First-principles data

According to HSE, Cl replacing N in non-crystalline O₀.₄₅₄₅Si₀.₃₆₃₆N₀.₁₈₁₈ (site average at EF = Ev, μ values from the Cl₂ and N₂ molecules) (remark: this method failed its lab check in oxides; a learned potential made the glass; HSE06 spreads holes too much in silica; a lower structure may be missing; the carrier often lies away from the defect) has a defect formation energy (q = +1) of 1.36 eV and a defect formation energy (q = 0) of 2.51 eV.
At the r²SCAN level, Mo on In's site in amorphous InGaZnO4 (mean over sites, Fermi level at the valence band's top, against bcc Mo and tetragonal In) (remark: the same calculation in HSE06 failed its lab check; a learned potential made the glass; only 2 of 6 sites gave a value) shows a defect formation energy (q = 0) of 0.99 eV.
At the r²SCAN level, Ag on Si's site in amorphous Si2N2O (mean over sites, Fermi level at the valence band's top, against fcc Ag and Si) (remark: the same calculation in HSE06 failed its lab check in oxides; a learned potential made the glass) shows a defect formation energy (q = -1) of 9.38 eV and a defect formation energy (q = -2) of 11.35 eV.